Task: estimate the r2SCAN result for Zn8PtRh2 in Immm.
Answer: DOS at the Fermi level (SOC included) 0.30 per eV per atom and cohesive energy per atom with spin-orbit coupling (SOC) 2.85 eV per atom